Simulation summary

RPBE at r2SCAN's lattice gives interstitial oxygen in wurtzite gallium(III) nitride (charge 0, Cs symmetry) an oxygen–nitrogen bond distance in the defect center of 1.463 Å.
ωB97M-V/SMD//B3LYP-D4 gives aqueous Si(OPO(OH)2)(OSiH3)2-OSiH3 (before any attack on the bond shown by the dash) a Wiberg bond index (WBI) for the Si-O bond to the departing group of 0.76, an IAO-derived charge of the silicon center of 1.96 e, a leaving O atom charge (IAO) of -1.01 e, a HOMO level of -11.178 eV and a lowest unoccupied MO energy (orbital may be spatially diffuse) of 0.630 eV.
r2SCAN gives the Σ21 (111) twist grain boundary in fcc Cu (remark: this method missed its lab check) a GB energy of 0.409 J/m^2 and an excess volume per unit area of 0.12 Å.
ωB97M-V/SMD//B3LYP-D4 gives the first transition state in the aqueous oxidation of the Si-Ge bond of Si(GeH3)2F-GeH3 (a cluster model of SiGe) by peracetic acid (3 further explicit waters, etchant at 1 mol/L, multistep oxidation; at this point: Si-O forms and H transfer) a Wiberg bond index (WBI) for the Si-Ge bond to the departing group of 0.95, an IAO-derived charge of the silicon center of 0.68 e, a leaving Ge atom charge (IAO) of 0.20 e and a Wiberg bond index (WBI) for the incipient Si–O bond of 0.29.
rev-vdW-DF2 predicts that the band of the antisymmetric Si-N stretch of N bonded to Hf and two Si (3 modes per cell) at the reacting site after the step HfCl4 → HfCl3* + Cl* on bare (0001)-oriented β-Si<sub>3</sub>N<sub>4</sub> surface (1.5 nm² cell) (remark: the product may have lower forms) has an average length of the bonds undergoing the stretching vibration of 1.732 Å.
PBEsol on r2SCAN+rVV10 geometries predicts that an m-phase (P21/c) ZrO<sub>2</sub>(001) capacitor with Ru(0001) top and bottom electrodes shorted together (8 cation planes thick, clamped to the polar phase's lattice, twofold axis a along the polar phase's long axis, hcp Ru strained to fit the film, abrupt single-domain model) (remark: the same calculation in HSE06 missed its lab check; the electrode is strained by up to 5.5%) has an electron barrier height averaged over both interfaces of 0.92 eV and a (Φ<sub>p</sub>,top + Φ<sub>p</sub>,bottom)/2 of 2.72 eV.
r2SCAN+rVV10 gives a surface Al atom (bonded to 4 N; 1.7 Å below the surface's top heavy atom; one of 6 alike) of AlN(10-10) fully covered with Al-NH<sub>2</sub> and N-H groups (one NH<sub>2</sub> per top Al, one H per top N) a d<sub>min</sub>(Al–N) of 1.83 Å and a longest Al–N bond of 1.90 Å.
HSE06 predicts that C substituting for Se in an isolated 2H-WSe<sub>2</sub> monolayer biaxially stretched by 2% (remark: such values missed their lab check) has a trap level E<sub>t</sub> − E<sub>v</sub> (0/−) of 1.36 eV, a trap depth E<sub>c</sub> − E<sub>t</sub> (0/−) of 0.44 eV and a defect level ε(0/-1) with respect to the vacuum level of -4.21 eV.
optB88-vdW//rev-vdW-DF2 predicts that the reaction CH3CH(CH3)NC(CH3)(O)NCH(CH3)CH3* + O* → CH3CH(CH3)NC(CH3)(O)NC(CH3)CH3* + OH* on Co(0001) (remark: the same calculation in rev-vdW-DF2 missed its lab check) has an activation barrier from reactants adsorbed at infinite separation of 1.42 eV.
r2SCAN-D4//ωB97X-D3(BJ) predicts that the gas-phase dissociative ionization e⁻ + SnCl(NH2)2 → SnCl(NH2)⁺ + NH2 + 2 e⁻ (remark: not checked against measurements) has a thermochemical onset at 0 K of 10.17 eV.
HSE06+rVV10 on r2SCAN+rVV10 geometries gives single Na atom on freestanding monolayer h-BN with a tetravacancy (one N and its three nearest neighbours missing) (remark: not checked against measurements; leaving the opening costs more) a through-sheet diffusion barrier from where the atom lands of 0.02 eV and a barrier to cross the sheet from its most stable binding site of 0.14 eV.
r2SCAN predicts that vacancy-compensated Sc-doped Pca2₁ HfO<sub>2</sub>, Sc on 12.5% of cation sites and vacancies on 3.12% of O sites ((001) film at +2% biaxial strain, one quasi-random Hf28Sc4O62 cell, single domain, axis 1 the long one and 3 along the polarization as counted from fluorite) (remark: not checked against measurements) has a piezoelectric stress coefficient e<sub>33</sub> of -1.53 C/m2, a piezoelectric stress coefficient e<sub>31</sub> of -2.97 C/m2, a piezoelectric stress coefficient e<sub>32</sub> of -1.65 C/m2, a piezoelectric stress coefficient e<sub>15</sub> of -0.35 C/m2 and a piezoelectric stress coefficient e<sub>24</sub> of 0.43 C/m2.
ωB97X-D3(BJ) predicts that gaseous InCl(OH)⁺ (singlet, cation of: chloro(hydroxo)indium) has a harmonic vibrational frequency of mode 1 of 6 (ascending order) of 123 cm-1, a harmonic vibrational frequency of mode 2 of 6 (ascending order) of 141 cm-1, a harmonic vibrational frequency of mode 3 of 6 (ascending order) of 450 cm-1, a harmonic vibrational frequency of mode 4 of 6 (ascending order) of 719 cm-1, a harmonic vibrational frequency of mode 5 of 6 (ascending order) of 874 cm-1 and a harmonic vibrational frequency of mode 6 of 6 (ascending order) of 3819 cm-1.
scalar-relativistic r2SCAN predicts that a pair of neutral Hf and Bi atoms in vacuum (lowest electronic state found, the interaction energy over the bare nuclei's repulsion) (remark: not checked against measurements; lacks spin-orbit coupling, which matters here) has a screening function at r = 1.2 Å of 0.00206, a screening function at r = 1.3 Å of 0.00148, a screening function at r = 1.4 Å of 0.00107, a screening function at r = 1.5 Å of 0.000767, a screening function at r = 1.6 Å of 0.000544 and a screening function at r = 1.8 Å of 0.000253.
ωB97M-V//ωB97X-D3(BJ) gives the gas-phase dissociative electron attachment e⁻ + Ru(CO)4(CNMe) → Ru(CO)4 + CNMe⁻ (as loosely held pieces) (CNMe: methyl isocyanide) (remark: not checked against measurements) a thermochemical onset at 0 K of 1.79 eV.
PBE0-D3(BJ) on r2SCAN+rVV10 geometries predicts that the reaction B-N + H2O → B-OH + H-N of one molecule with one B-N bond in amorphous SiBCN with 8% H (modelled as Si28B24N54C8H10) (at one 1.45 Å bond picked for a low transition state, with the attacked B bonded to 3 N, and the leaving N to 1 H and 2 B at angles of 104° and 118° to the bond) (remark: the same calculation in r2SCAN+rVV10 missed its lab check on reaction energies; the glass is a bond-switching model; this glass's gap and easiest reactions may be those of defects; the attacked bond doesn't fully break) has a reaction energy relative to the gas-phase molecule and the pristine glass (negative = exothermic) of -2.20 eV.